Computed values

Interstitial F in C (Fd-3m) (charge -1) was studied in PBEsol (remark: from a small supercell, whose images affect the defect strongly), where its nearest-neighbor F–C distance equals 1.31 angstrom, its F–C distance to the 2nd nearest C atom equals 1.62 angstrom, its F–C distance (3rd nearest C atom) equals 1.91 angstrom and its 4th to 5th shortest F–C interatomic distance equals 1.98 angstrom.